First-principles data

| crystal | symmetry | functional | result |
|---|---|---|---|
| Ba2NH | R-3m | r2SCAN+rVV10 | change of the mean refractive index with pressure 34.28 10⁻³ per GPa; largest stress-optic coefficient 65.02 per TPa; largest acousto-optic figure of merit for longitudinal sound 72.6 10⁻¹⁵ s³/kg; largest Brillouin figure n⁷p²/ρv 2804.1 10⁻⁹ m² s/kg |
| BiCsF6 | R-3 | r2SCAN meta-GGA | change of the mean refractive index with pressure 33.85 10⁻³ per GPa; largest stress-optic coefficient 9.24 per TPa; largest acousto-optic figure of merit for longitudinal sound 28.3 10⁻¹⁵ s³/kg |